DFT results

[PBE+D3(BJ)] tetragonal ordered In0.5Ga0.5N (P-4m2, #115), uniaxially strained by -2% along [100]: strain energy = 3.494 meV atom⁻¹, uniaxial stress (+ tensile, − compressive) = -4.125 GPa